1. Mg4NaN3 [R-3m]: r2SCANh magnetization M 0.00 μB/atom
2. Tl2Hg3Gd [P6322]: r2SCAN meta-GGA magnetization M 0.00 μB/atom
3. OsFeTiGe [F-43m]: r2SCAN meta-GGA magnetization M 0.00 μB/atom
4. Na4SI2 [I4/mmm]: HSEsol magnetization M 0.00 μB/atom
5. VCl3 [C2/c]: r2SCAN+U+rVV10 magnetization M 0.00 μB/atom
6. WHBr2 [Cmcm]: r2SCAN+U+rVV10 magnetization M 0.00 μB/atom
7. CoV2O5F2 [C2/c]: r2SCAN+U magnetization M 0.00 μB/atom
8. InNaSe2 [R-3m]: HSE06 hybrid DFT magnetization M 0.00 μB/atom
9. 6H-perovskite Ru2LaBa3O9: r2SCAN meta-GGA magnetization M 0.00 μB/atom
10. ZnPdRb4Sb2 [C2/m]: r2SCAN meta-GGA magnetization M 0.00 μB/atom
11. V2CuS4 [F-43m]: GGA-PBEsol magnetization M 0.00 μB/atom
12. PbSc3 [Pm-3m]: r2SCAN meta-GGA magnetization M 0.69 μB/atom
13. AsOCl3 [P21/m]: rev-vdW-DF2 magnetization M 0.00 μB/atom
14. AgCaAs [Pnma]: GGA-PBE magnetization M 0.00 μB/atom
15. NiNb2B2H [P4/mbm]: r2SCAN meta-GGA magnetization M 0.00 μB/atom
16. BiRbCs2Cl6 [Fm-3m]: r2SCAN+rVV10 magnetization M 0.00 μB/atom